Simulation summary

DFT-HSE06 gives Hg<sub>2</sub>PbSiAs<sub>4</sub> (No. 121) a D(E) averaged from about 0.2 eV below to about 0.2 eV above E<sub>F</sub> of 0.096 states/eV per atom.
DFT-r2SCAN gives L12 TaRh3 (Pm-3m) a D(E) averaged from about 0.2 eV below to about 0.2 eV above E<sub>F</sub> of 0.494 states/eV per atom, an average electron speed at the Fermi level of 5.572 10⁵ m/s, a G<sub>H</sub> of 163.2 GPa, a Young's modulus (Voigt–Reuss–Hill average) of 411.4 GPa, an elastic constant C<sub>11</sub> of 445.3 GPa and an elastic constant C<sub>12</sub> of 207.2 GPa.
DFT-PBEsol predicts that Ga<sub>2</sub>AlN<sub>2</sub>P (No. 156) has a D(E) averaged from about 0.2 eV below to about 0.2 eV above E<sub>F</sub> of 0.098 states/eV per atom.
MS2 predicts that PtAuPb<sub>2</sub> (No. 164) has a D(E) averaged from about 0.2 eV below to about 0.2 eV above E<sub>F</sub> of 0.424 states/eV per atom and an average electron speed at the Fermi level of 8.722 10⁵ m/s.
DFT (LDA) gives HfTe2 (P63mc) (-1.6% biaxial strain in the (0001) plane) a D(E) averaged from about 0.2 eV below to about 0.2 eV above E<sub>F</sub> of 0.297 states/eV per atom.
DFT (LDA) predicts that Ca2N2Br (C2/c) (remark: doubtful: the average over energy may be far from the value at the Fermi level itself, and can even change the other way) has a D(E) averaged from about 0.2 eV below to about 0.2 eV above E<sub>F</sub> of 0.424 states/eV per atom.
DFT-r2SCAN gives MoTa<sub>2</sub>Nb<sub>4</sub> (No. 12) (at 3 GPa) a D(E) averaged from about 0.2 eV below to about 0.2 eV above E<sub>F</sub> of 1.081 states/eV per atom.
rev-vdW-DF2 gives Co2Ga3 (P-3m1) (+2% uniaxial strain along [0001], other dimensions held) a D(E) averaged from about 0.2 eV below to about 0.2 eV above E<sub>F</sub> of 0.847 states/eV per atom.
LAK predicts that CoNi<sub>2</sub>InSb (No. 187) has a D(E) averaged from about 0.2 eV below to about 0.2 eV above E<sub>F</sub> of 0.844 states/eV per atom.
SOGGA gives La<sub>2</sub>Pd<sub>3</sub>Au<sub>4</sub> (No. 69) a D(E) averaged from about 0.2 eV below to about 0.2 eV above E<sub>F</sub> of 0.410 states/eV per atom.
LDA (VWN) gives Pt<sub>5</sub>AgP (No. 123) a D(E) averaged from about 0.2 eV below to about 0.2 eV above E<sub>F</sub> of 0.781 states/eV per atom.
DFT-r2SCAN gives MnP-type RuP (at 4 GPa) a D(E) averaged from about 0.2 eV below to about 0.2 eV above E<sub>F</sub> of 0.512 states/eV per atom.
DFT-r2SCAN gives Sc2MnAgC (P4/mmm) (remark: not the ground state) a D(E) averaged from about 0.2 eV below to about 0.2 eV above E<sub>F</sub> of 0.415 states/eV per atom, a spin polarisation near the Fermi level of 16.24 % and a largest single-site spin moment (m<sub>max</sub>) of 3.254 μ_B.
DFT-r2SCAN gives NdZnIn<sub>3</sub> (No. 107) a D(E) averaged from about 0.2 eV below to about 0.2 eV above E<sub>F</sub> of 1.065 states/eV per atom, a spin polarisation near the Fermi level of 77.34 % and a largest single-site spin moment (m<sub>max</sub>) of 3.052 μ_B.
HSEsol predicts that Rh3In4 (R-3m) has a D(E) averaged from about 0.2 eV below to about 0.2 eV above E<sub>F</sub> of 0.389 states/eV per atom.
As measured, unstrained VPt3 (phase not stated) has an ordered moment of 1 μB (for V, 1.7 K, atomically ordered). PBEsol+SOC predicts that D022 VPt<sub>3</sub> (-3% uniaxial strain along [001]) has a D(E) averaged from about 0.2 eV below to about 0.2 eV above E<sub>F</sub> of 0.958 states/eV per atom, a largest single-site spin moment (m<sub>max</sub>) of 0.355 μ_B and a maximum magnitude of the site-projected orbital moment of 0.045 μ_B.
DFT (LDA) predicts that GeTe<sub>2</sub> (No. 186) has a D(E) averaged from about 0.2 eV below to about 0.2 eV above E<sub>F</sub> of 0.619 states/eV per atom.
DFT-r2SCAN predicts that ScNi2 (Fd-3m) (-2% uniaxial strain along [001]) has a D(E) averaged from about 0.2 eV below to about 0.2 eV above E<sub>F</sub> of 0.675 states/eV per atom, an E<sub>strained</sub> − E<sub>unstrained</sub> of 2.240 meV/atom and a uniaxial tensile stress (negative in compression) of -2.667 GPa.
DFT-PBEsol gives Ta<sub>2</sub>GaGe (No. 194) a D(E) averaged from about 0.2 eV below to about 0.2 eV above E<sub>F</sub> of 0.519 states/eV per atom.
PBEsol+SOC gives RuAl<sub>2</sub>B<sub>2</sub> (No. 127) a D(E) averaged from about 0.2 eV below to about 0.2 eV above E<sub>F</sub> of 0.237 states/eV per atom.
vdW-DF-cx predicts that AuPd<sub>4</sub>In (No. 65) has a D(E) averaged from about 0.2 eV below to about 0.2 eV above E<sub>F</sub> of 0.411 states/eV per atom.
r²SCAN+rVV10 gives MgInSnSb (P4mm) (+1.5% uniaxial strain along [001]) (remark: doubtful) a D(E) averaged from about 0.2 eV below to about 0.2 eV above E<sub>F</sub> of 0.363 states/eV per atom and an average electron speed at the Fermi level of 9.969 10⁵ m/s.
DFT-PBEsol gives LaCoGe (P4/nmm) (-2.25% biaxial strain in the (001) plane, other dimensions held) a D(E) averaged from about 0.2 eV below to about 0.2 eV above E<sub>F</sub> of 0.583 states/eV per atom, a spin polarisation near the Fermi level of 39.24 %, a largest single-site spin moment (m<sub>max</sub>) of 0.345 μ_B and a mean biaxial stress (tension positive) of -4.386 GPa.
HISS predicts that V<sub>4</sub>ZnAlC<sub>2</sub> (No. 187) (+2% uniaxial strain along [1-100]) has a D(E) averaged from about 0.2 eV below to about 0.2 eV above E<sub>F</sub> of 0.461 states/eV per atom, an E<sub>strained</sub> − E<sub>unstrained</sub> of 4.094 meV/atom and a uniaxial tensile stress (negative in compression) of 5.346 GPa.
DFT-PBEsol predicts that VFe<sub>2</sub>Ni<sub>3</sub> (No. 123) has a D(E) averaged from about 0.2 eV below to about 0.2 eV above E<sub>F</sub> of 0.765 states/eV per atom, a spin polarisation near the Fermi level of -6.75 % and a largest single-site spin moment (m<sub>max</sub>) of 2.460 μ_B.
DFT-HSE06 predicts that Cu2PbTe3 (Imm2) has a D(E) averaged from about 0.2 eV below to about 0.2 eV above E<sub>F</sub> of 0.107 states/eV per atom.
DFT-r2SCAN gives SnIn<sub>2</sub>GeP<sub>4</sub> (No. 42) (-1.5% biaxial strain in the (001) plane) a D(E) averaged from about 0.2 eV below to about 0.2 eV above E<sub>F</sub> of 0.106 states/eV per atom, an E<sub>strained</sub> − E<sub>unstrained</sub> of 3.775 meV/atom and a mean biaxial stress (tension positive) of -1.611 GPa.
TPSS predicts that MnVB<sub>6</sub> (No. 8) has a D(E) averaged from about 0.2 eV below to about 0.2 eV above E<sub>F</sub> of 0.296 states/eV per atom, a spin polarisation near the Fermi level of 12.88 % and a largest single-site spin moment (m<sub>max</sub>) of 0.978 μ_B.
DFT-HSE06 predicts that Tl2NbBr2I4 (I4/mmm) (remark: doubtful: a missing or small moment may come from starting with too little spin, or none) has a D(E) averaged from about 0.2 eV below to about 0.2 eV above E<sub>F</sub> of 0.456 states/eV per atom.
WC gives Ru3Ni (P4/mmm) a D(E) averaged from about 0.2 eV below to about 0.2 eV above E<sub>F</sub> of 1.339 states/eV per atom and an average electron speed at the Fermi level of 3.867 10⁵ m/s.
DFT-PBEsol predicts that TiCo<sub>2</sub>Al<sub>2</sub> (No. 160) (-3% uniaxial strain along [0001]) has a D(E) averaged from about 0.2 eV below to about 0.2 eV above E<sub>F</sub> of 0.993 states/eV per atom, a spin polarisation near the Fermi level of -20.03 %, a largest single-site spin moment (m<sub>max</sub>) of 0.652 μ_B, an E<sub>strained</sub> − E<sub>unstrained</sub> of 8.197 meV/atom and a uniaxial tensile stress (negative in compression) of -6.544 GPa.
vdW-DF3-opt1 predicts that ZnSe<sub>2</sub> (No. 225) has a D(E) averaged from about 0.2 eV below to about 0.2 eV above E<sub>F</sub> of 0.590 states/eV per atom and an average electron speed at the Fermi level of 8.741 10⁵ m/s.